First-principles data

Cd5Se2Te3 (#160) by AM05 → volume per atom 32.3 Å^3/atom
LaYIn2O6 (#31) by vdW-DF3-opt2 → volume per atom 13.6 Å^3/atom